As measured, unstrained MnSi (B20, P213) has a saturation moment per atom of 0.2 μB (spontaneous moment per Mn; helimagnetic in zero field).
Q: What does revTPSS give for B20 MnSi (P2₁3, no. 198) (+0.5% biaxial strain parallel to (001))?
A: The net moment is 0.50 μB/atom.

Q: What does PBE+D3(BJ) give for MoReS₃Se (P3m1, no. 156)?
A: The net moment is 0.08 μB/atom.

Q: What does DFT (r2SCAN) give for Hf2WVO8 (Cmmm)?
A: The net moment is 0.25 μB/atom.

Q: What does PBE+rVV10L give for cubic CaRuO₃ (in the SrRuO₃ lattice)?
A: The net moment is 0.40 μB/atom.

Task: estimate the DFT-PBE result for Ta₂V₂Ni₂C (I4̄m2, no. 119).
Answer: net moment 0.00 μB/atom

Task: estimate the DFT (r2SCAN) result for BeMn₂S₂Se (P3m1, no. 156) (remark: not the ground state).
Answer: net moment 1.67 μB/atom

Q: What does RPBE give for Fe₆TeSe₅ (R3, no. 146) (under 4 GPa)?
A: The net moment is 0.00 μB/atom.

Task: estimate the DFT-PBEsol result for Sr₃VMnO₈ (R3m, no. 160) (+3% biaxial strain parallel to (0001)).
Answer: net moment 0.15 μB/atom

Task: estimate the DFT (LDA) result for CoNiAl (Cm, no. 8) (+2% biaxial strain parallel to (001), zero out-of-plane strain).
Answer: net moment 0.20 μB/atom

Task: estimate the optB88-vdW result for HfSnVTe₆ (P3m1, no. 156).
Answer: net moment 0.16 μB/atom

Q: What does DFT (LDA) give for In₂MnSnTe₄ (I4̄2m, no. 121) (-0.8% biaxial strain parallel to (001))?
A: The net moment is 0.00 μB/atom.

Task: estimate the hybrid DFT (HSE06) result for Mn2AsBr (P3m1) (at 2 GPa).
Answer: net moment 0.00 μB/atom